Computed values

BaAsO3 (Fm-3m); GW (G0W0@r2SCAN); calculated band gap: 1.41 eV